DFT results

| formula | case | functional | remark | result |
|---|---|---|---|---|
| GaAlAs₂ (P-4m2) with a substitutional Te concentration of 6.8×10²⁰/cm³ (3.12% of As lattice sites) | periodically doped ordered alloy, neutral impurities, r2SCAN cell parameters from before doping, excluding SOC | HSE06 on r²SCAN geometries | not checked against measurements | electron–dopant scattering potential (rms matrix element × cell volume) for states 1.11 Å⁻¹ apart and 0.00 eV from the band edge 22 eV Å³ |
| SiO₂(101) (α-cristobalite, 4.9 single silanols/nm²) | band of the bend of OH bonded to Si (mixed with the Si-O stretch of OH bonded to Si; the 3rd highest in wavenumber of 3 such; one mode per cell) at the reacting site after the step O-H* + SiMe2(NMe2)2 → O-SiMe(NMe2)2* + CH4, 1.6 nm² surface cell | r²SCAN+rVV10 | the product may have lower forms | fraction of the band's vibrational character from the assigned motion 53 % |
| wurtzite GaN | substitutional arsenic impurity at the nitrogen site adjacent to a substitutional iron impurity at the gallium site (As_N–Fe_Ga), charge 0, spin 5/2, about C3v symmetry, nucleus: Ga with 4 N at 1.94 to 1.97 Å, 4.71 Å from the atom with the most spin | DD-PBE0 on HSE06 geometries | - | C_Q(⁶⁹Ga) 5.68 MHz; Voronoi spin population of the atom 0.004 electrons |
| tetragonal rutile SnO₂ | substitutional arsenic impurity at the oxygen site (As_O), q = +5, As relaxed into a vacancy–As_i-like complex, phonon–electron scattering omitted, n_def = 1 × 10^20 cm^-3 | r²SCAN + T-matrix and Boltzmann transport | this method missed its lab check on dopants that give free carriers; the defect's scattering is probably a little low; its structure depends on the supercell's size | κ_lat perpendicular to c at 300 K 16.9 W/m·K; phonon thermal conductivity parallel to the c-axis at T = 300 K 25.4 W/m·K |
| gas-phase protolysis Mo(CH2CHCH2)Cp(CO)2 + HBr → MoCpBr(CO)2 + CH3CHCH2 | - | transition-state theory with Eckart tunneling on ωB97M-V//ωB97X-D3(BJ) | this method missed its lab check on rates | log10 per-collision reaction probability (HPL, 100 °C) -12.4; log10 per-collision reaction probability (HPL, 200 °C) -10.7; log10 per-collision reaction probability (HPL, 300 °C) -9.5; log10 per-collision reaction probability (HPL, 400 °C) -8.7 |
| amorphous In-Ga oxide (In:Ga = 1:1) | In atom (bonded to 5 O; 3.71 Å from the defect) at an O vacancy (charge +2; the missing O was bonded to 1 In and 2 Ga; nearest metals Ga at 1.8 Å, In at 1.9 Å, Ga at 2.9 Å, Ga at 3.2 Å and In at 3.7 Å) | r2SCAN | such values missed their lab check, which had only other elements; a learned potential made the glass | indium-115 quadrupolar coupling C_Q 161 MHz; EFG asymmetry parameter η 0.44 |
| H-terminated Ge(111) (one H per surface Ge atom) | etch step (*Ge)GeF3 + HF(g) + HF(g) → *GeH + GeF4(g) + HF(g) (HF breaking the last Ge-Ge back bond, with a second HF as the proton's relay; once the site has reacted with 2 HF), cell area 1.25 nm² | r²SCAN+rVV10 | other bonds change too | ZPE correction to the activation energy from the adsorbed state -0.18 eV; vibrational zero-point correction to the saddle-point energy relative to the infinitely separated reactants -0.03 eV |
| In-Ga-O in the amorphous phase (In:Ga at. ratio 1:2) | In atom (bonded to 6 O; 2.70 Å from the defect) at an O vacancy holding one H (charge -1; as H on metal; the missing O was bonded to 1 In and 2 Ga; nearest metals Ga at 1.5 Å, In at 1.6 Å, Ga at 2.3 Å, Ga at 3.3 Å and In at 3.4 Å) | r2SCAN | such values missed their lab check, which had only other elements; a learned potential made the glass; metals trap two of the electrons, and in HSE06 such forms are almost never as stable as charge +1 | indium-115 quadrupolar coupling C_Q -203 MHz; EFG asymmetry parameter η 0.76 |